Computed values

Task: estimate the DFT (r2SCAN) result for Mg2NiPt (Cmmm).
Answer: quadrupole coupling size (Ni) 3.79 MHz and highest NQR line (Ni) 2.04 MHz